Q: What does rev-vdW-DF2//r2SCAN+rVV10 give for the reaction [C3H5O]* + Ru(tmm)(CO)3 → [C3H5O]Ru(tmm)(CO)2* + CO (Ru(tmm)(CO)3 = tricarbonyl(trimethylenemethane)ruthenium) at a full inhibitor layer of acetone (bound by acetone → C3H5O* + ½ H2; 4.4 per nm²) on bare (0001) face of ruthenium (1.57 nm² periodic slab model) (remark: not checked against measurements; from a constrained structure, not a true saddle)?
A: The ΔETS (vs. separated reactants) is 1.75 eV and the transition-state energy relative to the adsorbed state is 2.36 eV.

Task: estimate the r2SCAN+rVV10 result for the reaction Hf(NMe2)4 → Hf(NMe2)3* + NMe2* (Hf(NMe2)4 = tetrakis(dimethylamido)hafnium) at a full inhibitor layer of isopropanol (bound by iPrOH → C3H7O* + ½ H2; 3.4 per nm²), less one molecule per cell, on bare (111) face of copper (1.48 nm² periodic slab model) (remark: an unconfirmed saddle; the inhibitors move aside, over an unknown barrier).
Answer: transition-state Hf–N distance (reacting atoms) 3.19 Å, transition-state Hf–Cu distance (reacting atoms) 3.19 Å and transition-state N–Cu distance (reacting atoms) 2.00 Å